First-principles data

amorphous indium gallium zinc oxide with an atomic ratio of In:Ga:Zn = 1:2:1, O atom (bonded to 2 Ga and 1 Zn; 2.68 Å from the defect) at an O vacancy (charge 0; the missing O was bonded to 1 In and 2 Ga; nearest metals Ga at 1.6 Å, Ga at 1.6 Å, In at 2.9 Å, Ga at 3.1 Å and Zn at 3.1 Å) by HSE06 on r2SCAN geometries (remark: such values missed their lab check; a learned potential made the glass) => nuclear quadrupole coupling constant C_Q of ¹⁷O 3.84 MHz
amorphous indium gallium zinc oxide with an atomic ratio of In:Ga:Zn = 1:1:2, O atom (neighbours Ga at 1.76 Å (which has 3 O), Zn at 1.97 Å (4 O), Zn at 2.02 Å (5 O); 2.72 Å from the defect) at an O vacancy holding one H (charge +1; as H on metal; the missing O was bonded to 2 Ga and 1 Zn; nearest metals Ga at 1.7 Å, Zn at 2.1 Å, Ga at 2.4 Å, Zn at 3.5 Å and Zn at 3.6 Å) by LAK on r2SCAN geometries (remark: such values missed their lab check; a learned potential made the glass) => nuclear quadrupole coupling constant C_Q of ¹⁷O -4.00 MHz, asymmetry η$_{Q}$ of the quadrupole coupling tensor 0.22